formula & space group & system & method & substitutional energy [eV] \\
\hline
Cd2ZrO4 & I41/amd & N substituting for O, 1 in 16 & PBE & 4.94 \\